Simulation summary

compound & system & theory & remark & Zn 1s XPS binding energy shift (initial-state approximation) referenced to the mean of all Zn sites in the defect-free film [eV] & initial-state contribution to the Zn 1s binding energy shift, referenced to the same atom with no defect present [eV] \\
\hline
amorphous In-Ga-Zn oxide (In:Ga:Zn = 1:1:2) & Zn atom (neighbours O at 1.90, 1.99, 2.04 and 2.04 Å; nearest metal Ga at 2.62 Å; 2.44 Å from the defect) at interstitial H (charge +1; as a hydroxyl; nearest metals Zn at 2.4 Å, Zn at 2.6 Å, Zn at 2.8 Å, Ga at 2.9 Å and In at 3.0 Å) & r²SCAN & not checked against measurements; a learned potential made the glass; includes a lasting rearrangement of the glass; without the cell's charged background, about 0.2 eV higher per unit of positive charge; with the core hole its sign may differ & 0.43 & 0.50 \\
amorphous Ga-Zn oxide (Ga:Zn = 1:5) & Zn atom (bonded to 4 O; 3.37 Å from the defect) at an O vacancy holding one H (charge -1; as H on metal; the missing O was bonded to 4 Zn; nearest metals Zn at 1.6 Å, Zn at 1.8 Å, Zn at 1.8 Å, Zn at 2.5 Å and Zn at 3.4 Å) & r²SCAN & not checked against measurements; a learned potential made the glass; metals trap two of the electrons, and in HSE06 such forms are almost never as stable as charge +1; without the cell's charged background, about 0.2 eV higher per unit of positive charge; with the core hole its sign may differ & -0.63 & -0.49 \\
amorphous In-Zn mixed oxide with a molar In-to-Zn ratio of 1:3 & Zn atom (bonded to 4 O; 3.42 Å from the defect) at an O vacancy with one H 2.4 Å away (charge -1; as H on metal; the missing O was bonded to 1 In and 3 Zn; the metals nearest to the vacant site are In at 1.7 Å, Zn at 1.8 Å, Zn at 2.0 Å, Zn at 2.3 Å and In at 3.3 Å) & r²SCAN & not checked against measurements; a learned potential made the glass; it may ionize in a larger cell; metals trap two of the electrons, and in HSE06 such forms are almost never as stable as charge +1; without the cell's charged background, about 0.2 eV higher per unit of positive charge; with the core hole its sign may differ & 0.11 & -0.03 \\
amorphous Ga-Zn mixed oxide with a molar Ga-to-Zn ratio of 1:1 & Zn atom (bonded to 4 O; 3.99 Å from the defect) at an O vacancy (charge 0; the missing O was bonded to 2 Ga and 1 Zn; nearest metals Ga at 1.6 Å, Zn at 1.7 Å, Ga at 2.8 Å, Zn at 3.0 Å and Ga at 3.2 Å) & r²SCAN & not checked against measurements; a learned potential made the glass; with the core hole its sign may differ & 0.31 & -0.10 \\
amorphous In-Zn mixed oxide with a molar In-to-Zn ratio of 1:2 & Zn atom (bonded to 4 O; 3.43 Å from the defect) at interstitial H (charge -1; as a hydroxyl; nearest metals Zn at 2.5 Å, Zn at 2.7 Å, In at 2.8 Å, Zn at 2.8 Å and In at 3.1 Å) & r²SCAN & not checked against measurements; a learned potential made the glass; it may ionize in a larger cell; metals trap two of the electrons, and in HSE06 such forms are almost never as stable as charge +1; includes a lasting rearrangement of the glass; without the cell's charged background, about 0.2 eV higher per unit of positive charge; with the core hole its sign may differ & -0.01 & 0.10 \\
a-InGaZnO (In:Ga:Zn = 1:1:4) & Zn atom (bonded to 4 O; 3.07 Å from the defect) at interstitial H (charge -1; as H on metal; nearest metals Zn at 1.6 Å, Ga at 2.2 Å, Ga at 2.6 Å, Ga at 3.0 Å and Zn at 3.1 Å) & r²SCAN & not checked against measurements; a learned potential made the glass; usually not the lowest form at this charge; includes a lasting rearrangement of the glass; without the cell's charged background, about 0.2 eV higher per unit of positive charge; with the core hole its sign may differ & -0.10 & -0.25 \\
amorphous In-Zn mixed oxide with a molar In-to-Zn ratio of 1:5 & Zn atom (bonded to 5 O; 3.80 Å from the defect) at an O vacancy holding one H (charge -1; as H on metal; the missing O was bonded to 4 Zn; nearest metals Zn at 1.7 Å, Zn at 1.8 Å, Zn at 1.9 Å, Zn at 2.1 Å and Zn at 3.2 Å) & r²SCAN & not checked against measurements; a learned potential made the glass; it may ionize in a larger cell; metals trap two of the electrons, and in HSE06 such forms are almost never as stable as charge +1; without the cell's charged background, about 0.2 eV higher per unit of positive charge; with the core hole its sign may differ & -0.43 & 0.07 \\
amorphous Ga-Zn mixed oxide with a molar Ga-to-Zn ratio of 5:1 & Zn atom (bonded to 4 O; to 5 O without the defect; 3.94 Å from the defect) at an O vacancy with one H 2.2 Å away (charge -1; as H on metal; the missing O was bonded to 2 Ga and 1 Zn; the metals nearest to the vacant site are Ga at 1.4 Å, Ga at 1.6 Å, Zn at 2.4 Å, Ga at 2.7 Å and Zn at 3.1 Å) & r²SCAN & not checked against measurements; a learned potential made the glass; metals trap two of the electrons; without the cell's charged background, about 0.2 eV higher per unit of positive charge; with the core hole its sign may differ & -0.16 & -0.07 \\
a-InGaZnO (In:Ga:Zn = 5:1:6) & Zn atom (bonded to 4 O; 2.58 Å from the defect) at interstitial H (charge -1; as a hydroxyl; nearest metals Zn at 2.6 Å, In at 2.7 Å, Ga at 2.8 Å, In at 2.9 Å and In at 2.9 Å) & r²SCAN & not checked against measurements; a learned potential made the glass; it may ionize in a larger cell; metals trap two of the electrons, and in HSE06 such forms are almost never as stable as charge +1; without the cell's charged background, about 0.2 eV higher per unit of positive charge; with the core hole its sign may differ & 0.02 & 0.17 \\
a-InGaZnO (In:Ga:Zn = 1:4:1) & Zn atom (neighbours O at 2.00, 2.02, 2.04 and 2.17 Å; H at 1.67 Å; nearest metal Ga at 2.89 Å; 1.67 Å from the defect) at interstitial H (charge -1; as H on metal; nearest metals Zn at 1.7 Å, In at 1.8 Å, Ga at 2.8 Å, Ga at 2.9 Å and Ga at 3.4 Å) & r²SCAN & not checked against measurements; a learned potential made the glass; usually not the lowest form at this charge; without the cell's charged background, about 0.2 eV higher per unit of positive charge; with the core hole its sign may differ & -0.01 & -0.13 \\
a-InGaZnO (In:Ga:Zn = 2:1:3) & Zn atom (bonded to 4 O; 3.68 Å from the defect) at an O vacancy holding one H (charge -1; as H on metal; the missing O was bonded to 2 In and 2 Zn; nearest metals In at 2.2 Å, In at 2.3 Å, Zn at 2.4 Å, Ga at 2.9 Å and Zn at 3.0 Å) & r²SCAN & not checked against measurements; a learned potential made the glass; it may ionize in a larger cell; metals trap two of the electrons, and in HSE06 such forms are almost never as stable as charge +1; without the cell's charged background, about 0.2 eV higher per unit of positive charge; with the core hole its sign may differ & 0.14 & 0.22 \\
a-InGaZnO (In:Ga:Zn = 1:3:6) & Zn atom (bonded to 4 O; to 5 O without the defect; 2.63 Å from the defect) at interstitial H (charge -1; as a hydroxyl; nearest metals Zn at 2.3 Å, Zn at 2.3 Å, Zn at 2.6 Å, Zn at 2.7 Å and In at 2.8 Å) & r²SCAN & not checked against measurements; a learned potential made the glass; metals trap two of the electrons, and in HSE06 such forms are almost never as stable as charge +1; without the cell's charged background, about 0.2 eV higher per unit of positive charge; with the core hole its sign may differ & 0.19 & 0.29 \\